Computed values

## amorphous InGaZnO$_{4}$, O atom (bonded to 2 In and 1 Zn; 3.03 Å from the defect) at an O vacancy holding one H (charge +1; as H on metal; the missing O was bonded to 1 In, 1 Ga and 1 Zn; nearest metals In at 1.9 Å, Ga at 2.3 Å, Zn at 2.4 Å, In at 2.8 Å and In at 3.4 Å)
r2SCAN results
remark: such values missed their lab check; a learned potential made the glass
¹⁷O quadrupolar coupling constant C_Q: 5.19 MHz
quadrupole asymmetry parameter η: 0.52